Relaxed structures from a DFT study of the etch step (*O)SiF3 + HF(g) + H2O(g) → *OH + H2O(g) + SiF4(g) (HF breaking the last Si-O back bond, with H2O as the proton's relay; once the site has reacted with 2 HF) on α-quartz SiO2(10-10) with 7.6 vicinal silanols per nm²

They can include metastable forms, forms that only their symmetry keeps from distorting, and reference structures, such as a clean host or a free molecule. Many lattices were held, and may come from another functional. Learned potentials proposed many of the starting structures, and made any amorphous part.

A slab (4 F, 24 H, 70 O and 30 Si atoms), relaxed in r2SCAN+rVV10 with the first 50 atoms held:
128
Lattice="11.1211 0 0 0.9374 11.7659 0 0 0 27.5" pbc="T T F"
O 2.27 1.44 6
O 9.13 3.794 6
O 4.869 6.147 6
O 11.729 8.5 6
O 7.468 10.853 6
H 9.507 0.821 6.15
H 1.326 1.627 6.058
H 5.245 3.174 6.15
H 8.186 3.98 6.058
H 0.985 5.527 6.15
H 3.925 6.333 6.058
H 7.845 7.88 6.15
H 10.785 8.686 6.058
H 3.584 10.234 6.15
H 6.524 11.04 6.058
O 10.154 1.363 6.607
O 5.893 3.716 6.607
O 1.633 6.069 6.607
O 8.493 8.422 6.607
O 4.232 10.776 6.607
Si 2.844 0.477 7.166
Si 9.704 2.83 7.166
Si 5.443 5.183 7.166
Si 1.182 7.536 7.166
Si 8.042 9.889 7.166
O 4.239 1.069 7.729
O 11.099 3.422 7.729
O 6.838 5.776 7.729
O 2.577 8.129 7.729
O 9.437 10.482 7.729
O 1.736 0.404 8.335
O 8.596 2.757 8.335
O 4.335 5.111 8.335
O 11.195 7.464 8.335
O 6.935 9.817 8.335
O 6.589 1.14 8.897
O 2.328 3.493 8.897
O 9.188 5.846 8.897
O 4.928 8.199 8.897
O 11.788 10.553 8.897
Si 5.005 1.33 9.123
Si 0.744 3.684 9.123
Si 7.604 6.037 9.123
Si 3.343 8.39 9.123
Si 10.203 10.743 9.123
Si 8.002 1.723 9.425
Si 3.741 4.076 9.425
Si 10.601 6.429 9.425
Si 6.34 8.782 9.425
Si 2.079 11.135 9.425
O 3.088 9.902 9.648
O 9.011 0.484 9.651
O 4.74 2.832 9.656
O 0.481 5.187 9.653
O 7.347 7.543 9.653
O 4.476 0.276 10.221
O 0.213 2.622 10.22
O 7.038 4.98 10.202
O 2.793 7.361 10.245
O 9.628 9.685 10.191
O 1.004 0.151 10.84
O 7.79 2.493 10.818
O 3.563 4.89 10.811
O 10.387 7.211 10.815
O 6.091 9.536 10.826
Si 0.679 1.651 11.42
Si 7.45 3.969 11.385
Si 3.192 6.341 11.44
Si 10.082 8.696 11.378
Si 5.736 10.996 11.408
H 3.657 11.453 11.9
O 2.067 2.163 12.072
O 8.774 4.527 12.116
O 11.411 9.277 12.072
O 4.492 6.948 12.207
O 4.374 10.942 12.311
O 7.028 11.443 12.252
O 6.196 3.846 12.386
O 1.938 6.173 12.435
O 8.846 8.603 12.413
O 10.597 1.558 12.481
H 3.218 9.684 12.973
O 9.551 11.657 13.016
O 6.9 7.005 13.226
O 11.133 4.558 13.282
Si 7.074 0.137 13.428
O 4.334 2.272 13.396
O 2.57 9.124 13.441
Si 2.733 2.506 13.526
Si 9.57 4.852 13.48
Si 1.02 9.549 13.498
Si 9.995 0.556 13.606
Si 5.798 2.897 13.64
Si 5.322 7.173 13.564
Si 8.346 7.625 13.59
Si 1.44 5.254 13.685
O 6.866 1.693 13.775
O 9.382 6.421 13.84
O 2.493 4.05 13.894
O 11.981 11.118 13.855
O 5.203 8.678 14.196
O 2.063 1.603 14.675
O 8.981 3.968 14.731
O 4.812 6.105 14.673
O 11.497 8.618 14.672
H 2.321 0.684 14.803
O 7.619 11.009 14.757
H 8.013 3.938 14.861
H 10.573 8.734 14.935
O 9.699 1.296 14.997
H 9.517 2.253 14.993
O 6.026 3.75 14.999
H 5.552 4.614 14.976
O 1.324 6.083 15.048
H 1.03 7.012 15.013
O 8.405 8.457 14.996
H 8.041 9.374 14.994
F 4.188 10.847 15.238
Si 4.691 9.383 15.536
H 4.951 6.348 15.621
H 7.644 11.471 15.602
F 3.549 8.598 16.255
H 8.331 7.263 16.353
F 5.886 9.56 16.543
H 8.531 5.735 16.591
O 8.081 6.516 16.934
H 6.635 6.539 17.03
F 5.647 6.656 17.045

A slab (4 F, 24 H, 70 O and 30 Si atoms), relaxed in r2SCAN+rVV10 with the first 50 atoms held:
128
Lattice="11.1211 0 0 0.9374 11.7659 0 0 0 27.5" pbc="T T F"
O 2.27 1.44 6
O 9.13 3.794 6
O 4.869 6.147 6
O 11.729 8.5 6
O 7.468 10.853 6
H 9.507 0.821 6.15
H 1.326 1.627 6.058
H 5.245 3.174 6.15
H 8.186 3.98 6.058
H 0.985 5.527 6.15
H 3.925 6.333 6.058
H 7.845 7.88 6.15
H 10.785 8.686 6.058
H 3.584 10.234 6.15
H 6.524 11.04 6.058
O 10.154 1.363 6.607
O 5.893 3.716 6.607
O 1.633 6.069 6.607
O 8.493 8.422 6.607
O 4.232 10.776 6.607
Si 2.844 0.477 7.166
Si 9.704 2.83 7.166
Si 5.443 5.183 7.166
Si 1.182 7.536 7.166
Si 8.042 9.889 7.166
O 4.239 1.069 7.729
O 11.099 3.422 7.729
O 6.838 5.776 7.729
O 2.577 8.129 7.729
O 9.437 10.482 7.729
O 1.736 0.404 8.335
O 8.596 2.757 8.335
O 4.335 5.111 8.335
O 11.195 7.464 8.335
O 6.935 9.817 8.335
O 6.589 1.14 8.897
O 2.328 3.493 8.897
O 9.188 5.846 8.897
O 4.928 8.199 8.897
O 11.788 10.553 8.897
Si 5.005 1.33 9.123
Si 0.744 3.684 9.123
Si 7.604 6.037 9.123
Si 3.343 8.39 9.123
Si 10.203 10.743 9.123
Si 8.002 1.723 9.425
Si 3.741 4.076 9.425
Si 10.601 6.429 9.425
Si 6.34 8.782 9.425
Si 2.079 11.135 9.425
O 9.013 0.485 9.648
O 4.74 2.832 9.655
O 0.482 5.186 9.652
O 7.344 7.543 9.651
O 3.086 9.9 9.652
O 4.474 0.277 10.22
O 11.327 2.621 10.221
O 7.06 4.984 10.216
O 2.782 7.355 10.226
O 9.617 9.688 10.194
O 1.004 0.148 10.842
O 7.796 2.496 10.82
O 3.585 4.892 10.81
O 10.383 7.211 10.811
O 6.094 9.545 10.824
Si 0.665 1.644 11.421
Si 7.507 3.981 11.396
Si 3.193 6.344 11.416
Si 10.003 8.674 11.388
Si 5.723 11.001 11.415
H 3.627 11.424 11.862
O 2.049 2.179 12.063
O 8.866 4.525 12.086
O 4.468 6.979 12.202
O 11.292 9.254 12.153
O 4.348 10.941 12.298
O 6.994 11.467 12.282
O 6.28 3.898 12.435
O 1.915 6.153 12.375
O 8.717 8.52 12.353
O 10.593 1.529 12.49
H 3.153 9.675 12.974
O 9.512 11.673 13.046
O 4.364 2.293 13.302
O 11.159 4.615 13.42
O 6.84 6.947 13.38
O 2.509 9.102 13.43
Si 7.037 0.168 13.462
Si 2.77 2.507 13.489
Si 9.572 4.868 13.502
Si 0.957 9.521 13.543
Si 9.971 0.547 13.629
Si 5.261 7.21 13.584
Si 8.298 7.622 13.636
Si 5.803 2.939 13.651
Si 1.501 5.265 13.669
O 6.856 1.727 13.819
O 9.354 6.426 13.848
O 2.555 4.062 13.857
O 11.931 11.09 13.899
O 5.144 8.741 14.137
O 2.126 1.628 14.667
O 8.972 3.927 14.691
O 4.704 6.2 14.745
O 11.5 8.563 14.733
O 7.56 11.051 14.79
H 2.41 0.729 14.858
H 8.039 4.019 14.949
O 9.703 1.307 15.013
H 9.475 2.257 14.986
O 5.914 3.775 15.032
O 1.679 6.165 15.003
H 3.753 6.236 14.965
H 1.231 7.039 15.016
O 8.441 8.51 14.978
H 10.561 8.604 14.978
H 8.061 9.415 14.976
H 5.45 4.639 15.053
F 4.244 10.882 15.256
Si 4.675 9.398 15.523
H 7.657 11.5 15.637
F 3.501 8.567 16.166
F 5.873 9.37 16.539
F 3.866 10.66 17.995
H 3.561 7.817 18.371
H 3.848 9.843 18.493
O 3.839 8.368 19.112
H 4.729 8.073 19.333

A slab (4 F, 24 H, 70 O and 30 Si atoms), relaxed in r2SCAN+rVV10 with the first 50 atoms held:
128
Lattice="11.1211 0 0 0.9374 11.7659 0 0 0 27.5" pbc="T T F"
O 2.27 1.44 6
O 9.13 3.794 6
O 4.869 6.147 6
O 11.729 8.5 6
O 7.468 10.853 6
H 9.507 0.821 6.15
H 1.326 1.627 6.058
H 5.245 3.174 6.15
H 8.186 3.98 6.058
H 0.985 5.527 6.15
H 3.925 6.333 6.058
H 7.845 7.88 6.15
H 10.785 8.686 6.058
H 3.584 10.234 6.15
H 6.524 11.04 6.058
O 10.154 1.363 6.607
O 5.893 3.716 6.607
O 1.633 6.069 6.607
O 8.493 8.422 6.607
O 4.232 10.776 6.607
Si 2.844 0.477 7.166
Si 9.704 2.83 7.166
Si 5.443 5.183 7.166
Si 1.182 7.536 7.166
Si 8.042 9.889 7.166
O 4.239 1.069 7.729
O 11.099 3.422 7.729
O 6.838 5.776 7.729
O 2.577 8.129 7.729
O 9.437 10.482 7.729
O 1.736 0.404 8.335
O 8.596 2.757 8.335
O 4.335 5.111 8.335
O 11.195 7.464 8.335
O 6.935 9.817 8.335
O 6.589 1.14 8.897
O 2.328 3.493 8.897
O 9.188 5.846 8.897
O 4.928 8.199 8.897
O 11.788 10.553 8.897
Si 5.005 1.33 9.123
Si 0.744 3.684 9.123
Si 7.604 6.037 9.123
Si 3.343 8.39 9.123
Si 10.203 10.743 9.123
Si 8.002 1.723 9.425
Si 3.741 4.076 9.425
Si 10.601 6.429 9.425
Si 6.34 8.782 9.425
Si 2.079 11.135 9.425
O 9.012 0.485 9.649
O 4.74 2.832 9.653
O 0.482 5.186 9.656
O 7.344 7.543 9.65
O 3.088 9.9 9.655
O 4.496 0.28 10.231
O 11.314 2.617 10.209
O 7.07 4.984 10.228
O 2.764 7.34 10.201
O 9.623 9.687 10.198
O 1.006 0.152 10.839
O 7.794 2.497 10.823
O 3.574 4.878 10.813
O 10.381 7.208 10.816
O 6.105 9.548 10.825
Si 0.672 1.652 11.408
Si 7.562 3.992 11.402
Si 3.262 6.363 11.384
Si 10.102 8.699 11.385
Si 5.743 11.002 11.424
H 3.643 11.436 11.843
O 2.065 2.197 12.015
O 8.956 4.534 12.021
O 4.607 7.002 12.017
O 11.466 9.28 12.006
O 4.362 10.969 12.301
O 7.003 11.434 12.322
O 10.626 1.556 12.505
O 6.41 3.925 12.531
O 2.083 6.233 12.467
O 8.912 8.595 12.477
H 3.244 9.701 12.895
O 9.551 11.682 12.98
O 4.414 2.292 13.134
O 6.95 6.932 13.131
O 11.256 4.674 13.272
Si 2.832 2.493 13.419
Si 9.667 4.852 13.439
Si 5.375 7.152 13.429
O 2.617 9.127 13.375
Si 7.09 0.134 13.462
Si 1.046 9.506 13.461
Si 10.012 0.517 13.599
Si 5.823 2.895 13.633
Si 8.356 7.588 13.606
Si 1.587 5.26 13.654
O 11.988 11.074 13.827
O 6.866 1.685 13.853
O 2.608 4.033 13.851
O 9.374 6.374 13.907
O 5.22 8.663 14.046
O 2.265 1.572 14.608
O 9.124 3.837 14.585
O 4.72 6.21 14.563
O 11.44 8.621 14.595
H 2.477 0.634 14.664
H 4.956 5.264 14.692
H 0.667 7.729 14.782
O 7.697 11 14.805
H 9.519 2.198 14.948
O 9.717 1.239 15.003
O 5.559 3.705 15.019
O 1.477 6.135 15.03
O 8.162 8.373 15.016
H 7.974 9.341 14.985
H 8.594 4.218 15.322
F 4.171 10.72 15.271
H 2.331 6.446 15.366
Si 4.612 9.215 15.415
H 6.299 3.996 15.585
H 7.953 11.421 15.634
F 3.407 8.393 16.006
F 7.59 4.791 16.439
H 8.341 7.533 16.376
F 5.721 9.212 16.534
H 7.972 5.744 16.766
O 8.474 6.869 17.115
H 9.428 6.788 17.228

A slab (3 F, 21 H, 69 O and 30 Si atoms), relaxed in r2SCAN+rVV10 with the first 50 atoms held:
123
Lattice="11.1211 0 0 0.9374 11.7659 0 0 0 27.5" pbc="T T F"
O 2.27 1.44 6
O 9.13 3.794 6
O 4.869 6.147 6
O 11.729 8.5 6
O 7.468 10.853 6
H 9.507 0.821 6.15
H 1.326 1.627 6.058
H 5.245 3.174 6.15
H 8.186 3.98 6.058
H 0.985 5.527 6.15
H 3.925 6.333 6.058
H 7.845 7.88 6.15
H 10.785 8.686 6.058
H 3.584 10.234 6.15
H 6.524 11.04 6.058
O 10.154 1.363 6.607
O 5.893 3.716 6.607
O 1.633 6.069 6.607
O 8.493 8.422 6.607
O 4.232 10.776 6.607
Si 2.844 0.477 7.166
Si 9.704 2.83 7.166
Si 5.443 5.183 7.166
Si 1.182 7.536 7.166
Si 8.042 9.889 7.166
O 4.239 1.069 7.729
O 11.099 3.422 7.729
O 6.838 5.776 7.729
O 2.577 8.129 7.729
O 9.437 10.482 7.729
O 1.736 0.404 8.335
O 8.596 2.757 8.335
O 4.335 5.111 8.335
O 11.195 7.464 8.335
O 6.935 9.817 8.335
O 6.589 1.14 8.897
O 2.328 3.493 8.897
O 9.188 5.846 8.897
O 4.928 8.199 8.897
O 11.788 10.553 8.897
Si 5.005 1.33 9.123
Si 0.744 3.684 9.123
Si 7.604 6.037 9.123
Si 3.343 8.39 9.123
Si 10.203 10.743 9.123
Si 8.002 1.723 9.425
Si 3.741 4.076 9.425
Si 10.601 6.429 9.425
Si 6.34 8.782 9.425
Si 2.079 11.135 9.425
O 9.014 0.487 9.649
O 7.343 7.542 9.649
O 4.741 2.833 9.654
O 0.48 5.185 9.659
O 3.088 9.901 9.654
O 4.49 0.281 10.23
O 11.32 2.62 10.213
O 7.087 4.989 10.238
O 2.771 7.342 10.209
O 9.619 9.686 10.192
O 1.009 0.154 10.839
O 7.785 2.494 10.822
O 3.57 4.877 10.813
O 10.37 7.209 10.816
O 6.096 9.545 10.823
Si 0.668 1.65 11.41
Si 7.519 3.976 11.411
Si 3.254 6.358 11.396
Si 10.078 8.701 11.391
Si 5.732 10.997 11.42
H 3.631 11.429 11.84
O 2.053 2.189 12.047
O 4.593 6.986 12.049
O 11.442 9.284 12.014
O 8.882 4.456 12.139
O 4.352 10.964 12.297
O 6.993 11.432 12.313
O 10.603 1.554 12.486
O 6.298 3.908 12.465
O 2.056 6.207 12.46
O 8.876 8.617 12.464
H 3.232 9.69 12.888
O 9.549 11.648 12.978
O 6.956 6.921 13.144
O 4.377 2.252 13.243
O 11.229 4.654 13.335
Si 7.087 0.127 13.446
Si 5.384 7.144 13.45
O 2.599 9.117 13.359
Si 2.787 2.484 13.468
Si 9.645 4.901 13.48
Si 1.034 9.512 13.463
Si 10.002 0.51 13.58
Si 5.812 2.873 13.606
Si 8.342 7.635 13.639
Si 1.569 5.262 13.672
O 6.909 1.706 13.762
O 11.998 11.091 13.822
O 2.588 4.032 13.877
O 9.417 6.442 13.856
O 5.204 8.656 14.057
O 2.18 1.58 14.649
O 4.739 6.191 14.585
O 11.422 8.666 14.615
H 2.382 0.64 14.716
O 9.038 3.983 14.72
H 5.038 5.274 14.743
H 11.716 7.761 14.818
O 7.653 11.059 14.81
H 9.431 2.201 14.89
O 9.686 1.265 14.97
O 5.707 3.689 15.024
O 1.454 6.145 15.037
O 8.135 8.375 15.041
H 7.928 9.326 15.029
F 4.104 10.714 15.239
H 6.567 3.865 15.424
H 2.294 6.486 15.38
Si 4.581 9.22 15.414
H 9.333 4.299 15.583
H 7.997 11.436 15.627
F 3.384 8.379 15.996
F 5.666 9.266 16.55
